DFT results

1. CaMnTeO6 (P6322): r2SCAN+U theoretical density 4.69 g/cm³, energy above the convex hull of competing phases 10 meV/atom
2. Fr5Zr2Br2F11 (C2/m): hybrid DFT (HSE06) calculated bandgap energy 5.09 eV
3. KIOF4 (P21/m): DFT (r2SCAN) theoretical density 3.08 g/cm³, energy above the convex hull of competing phases -45 meV/atom, atomization energy per atom 3.08 eV atom⁻¹
4. ZnCo(PO4)(OH) (P-1): a test of r2SCAN+U's magnetic order (no splitting calculated) mean altermagnetic spin-splitting energy calculated with the HSE06 hybrid functional 0.000 eV
5. K2HgCrF6 (Fm-3m): r2SCAN+U average volume per atom 16.9 Å³ per atom
6. BaSiN2 (Cmce): r2SCAN+rVV10 magnetic moment per atom 0.00 μB/atom
7. Mn6CoB6 (Cmmm): DFT (r2SCAN) (remark: the magnetic order is undecided) magnetic moment per atom 1.18 μB/atom
8. TmPd6Sb (P4/mmm): DFT (r2SCAN) (remark: 4f moments left out) magnetic moment per atom 0.00 μB/atom